Q: What does r2SCAN+rVV10 + SOC give for Se-site I in free-standing InSe single layer (remark: such values missed their lab check)?
A: The (1+/1-) CTL above the VBM is 1.68 eV, the (1+/1-) CTL below the CBM is 0.37 eV and the absolute (+1/-1) transition level (vacuum level = 0) is -4.56 eV.

Task: estimate the HSE06 hybrid DFT result for Mo on Al's site in zinc-blende AlAs (F-43m) (remark: less sure for a partly filled d or f shell).
Answer: (1+/0) CTL above the VBM 1.13 eV and (1+/0) CTL below the CBM 0.95 eV

Task: estimate the G0W0 from r2SCAN + r2SCAN+rVV10 relaxation energies result for an interstitial phosphorus atom (P_{i}) in ordered AlSb0.75As0.25 (P-43m, No. 215) (atomically ordered alloy) (remark: a lower state may be missing; spin-orbit coupling matters here, and is left out; not converged with the cell's size; not checked against measurements).
Answer: (1+/1-) CTL above the VBM 0.69 eV

Task: estimate the DD-r2SCAN result for F on O's site next to Hf on Al's site in alpha-Al2O3 (R-3c) (in its lowest form at each charge) (remark: its two charges lie on unlike sites or axes; not checked against measurements).
Answer: (0/1-) CTL above the VBM 7.73 eV, pressure coefficient of the energy separation from the VBM up to the (0/-1) level -18 meV/GPa and pressure coefficient of E_C − ε(0/-1) 68 meV/GPa